First-principles data

TiHfGa6 (P4/mmm), on the lattice of ScHfGa6 by r2SCAN → ab-plane electron-phonon resistivity at 300 K 24.10 micro-ohm cm, phonon contribution to the c-axis resistivity at 300 K 23.48 micro-ohm cm, dimensionless electron–phonon coupling λel-ph 0.957, mean free path of electrons at 300 K 4.162 nm
BaSrZn2SiGa (P3m1) by r2SCAN → ab-plane electron-phonon resistivity at 300 K 45.19 micro-ohm cm, phonon contribution to the c-axis resistivity at 300 K 746.7 micro-ohm cm, dimensionless electron–phonon coupling λel-ph 0.806, mean free path of electrons at 300 K 4.144 nm
Rh5Pd (P4/mmm) by PBEsol → ab-plane electron-phonon resistivity at 300 K 6.982 micro-ohm cm, phonon contribution to the c-axis resistivity at 300 K 8.584 micro-ohm cm, dimensionless electron–phonon coupling λel-ph 0.392, mean free path of electrons at 300 K 6.067 nm
Zr2ZnN (R-3m) by r2SCAN → ab-plane electron-phonon resistivity at 300 K 34.17 micro-ohm cm, phonon contribution to the c-axis resistivity at 300 K 51.68 micro-ohm cm, dimensionless electron–phonon coupling λel-ph 0.531, mean free path of electrons at 300 K 4.460 nm
LaRhAl5 (P4/mmm) by r2SCAN → ab-plane electron-phonon resistivity at 300 K 10.11 micro-ohm cm, phonon contribution to the c-axis resistivity at 300 K 27.17 micro-ohm cm, dimensionless electron–phonon coupling λel-ph 0.268, mean free path of electrons at 300 K 14.38 nm
RuB (I41md) by r2SCAN → ab-plane electron-phonon resistivity at 300 K 26.74 micro-ohm cm, phonon contribution to the c-axis resistivity at 300 K 34.30 micro-ohm cm, dimensionless electron–phonon coupling λel-ph 0.578, mean free path of electrons at 300 K 4.016 nm
Co2HfSi2 (I4/mmm) by r2SCAN → ab-plane electron-phonon resistivity at 300 K 18.00 micro-ohm cm, phonon contribution to the c-axis resistivity at 300 K 7.426 micro-ohm cm, dimensionless electron–phonon coupling λel-ph 0.221, mean free path of electrons at 300 K 11.22 nm
CdSnTe2 (R-3m), keeping the MgSnTe2 lattice by PBEsol → ab-plane electron-phonon resistivity at 300 K 66.56 micro-ohm cm, phonon contribution to the c-axis resistivity at 300 K 66.83 micro-ohm cm, dimensionless electron–phonon coupling λel-ph 0.633, mean free path of electrons at 300 K 4.585 nm
RhCu3 (I4/mmm) by r2SCAN → ab-plane electron-phonon resistivity at 300 K 24.55 micro-ohm cm, phonon contribution to the c-axis resistivity at 300 K 32.21 micro-ohm cm, dimensionless electron–phonon coupling λel-ph 0.160, mean free path of electrons at 300 K 9.918 nm
VP (P63/mmc), started as wurtzite by PBEsol → ab-plane electron-phonon resistivity at 300 K 76.06 micro-ohm cm, mean free path of electrons at 300 K 5.070 nm
ordered In0.5Ga0.5Te (P4/mmm) by r2SCAN → ab-plane electron-phonon resistivity at 300 K 27.95 micro-ohm cm, phonon contribution to the c-axis resistivity at 300 K 35.18 micro-ohm cm, dimensionless electron–phonon coupling λel-ph 0.933, mean free path of electrons at 300 K 5.600 nm
Ti3CN2 (P-3m1) by r2SCAN → ab-plane electron-phonon resistivity at 300 K 17.76 micro-ohm cm, phonon contribution to the c-axis resistivity at 300 K 16.31 micro-ohm cm, dimensionless electron–phonon coupling λel-ph 0.609, mean free path of electrons at 300 K 4.708 nm